compound	space group	theory	result
monoclinic LiCeO2	No. 14	r2SCAN+U	mean vibrational wavenumber of the Li sublattice 408 cm^-1; mean vibrational wavenumber of the Ce sublattice 139 cm^-1; mean vibrational wavenumber of the O sublattice 338 cm^-1
Nd2Cu(SO4)2(TeO3)2	P-1	r²SCAN	mean vibrational wavenumber of the Nd sublattice 138 cm^-1; mean vibrational wavenumber of the Cu sublattice 205 cm^-1; mean vibrational wavenumber of the Te sublattice 183 cm^-1; mean vibrational wavenumber of the S sublattice 680 cm^-1; mean vibrational wavenumber of the O sublattice 471 cm^-1
rhombohedral ZnInF6	No. 148	r²SCAN	mean vibrational frequency 251 cm^-1; Debye characteristic temperature from the first moment of the phonon spectrum 482 K; largest frequency gap in the phonon band structure 0 cm^-1; vibrational zero-point energy 46.7 meV/atom; specific heat at constant volume at 298 K 0.587 kJ/(kg K)
EuDy2S4	Pnma	r²SCAN	mean vibrational frequency 172 cm^-1; Debye characteristic temperature from the first moment of the phonon spectrum 330 K; largest frequency gap in the phonon band structure 38 cm^-1; vibrational zero-point energy 32.0 meV/atom; specific heat at constant volume at 298 K 0.269 kJ/(kg K)
rosiaite-type MnSb2O6	-	r2SCAN+U	mean vibrational wavenumber of the Mn sublattice 159 cm^-1; mean vibrational wavenumber of the Sb sublattice 239 cm^-1; mean vibrational wavenumber of the O sublattice 473 cm^-1
cubic Cu3CdTi4O12	No. 204	r²SCAN	mean vibrational wavenumber of the Cu sublattice 209 cm^-1; mean vibrational wavenumber of the Cd sublattice 87 cm^-1; mean vibrational wavenumber of the Ti sublattice 272 cm^-1; mean vibrational wavenumber of the O sublattice 425 cm^-1
C2H4K2N8O2	P21/c	r2SCAN+rVV10	mean vibrational wavenumber of the K sublattice 122 cm^-1; mean vibrational wavenumber of the C sublattice 954 cm^-1; mean vibrational wavenumber of the O sublattice 358 cm^-1; mean vibrational wavenumber of the N sublattice 701 cm^-1; mean vibrational wavenumber of the H sublattice 1691 cm^-1
orthorhombic CaSiN2	No. 61	r²SCAN	mean vibrational wavenumber of the Ca sublattice 210 cm^-1; mean vibrational wavenumber of the Si sublattice 525 cm^-1; mean vibrational wavenumber of the N sublattice 570 cm^-1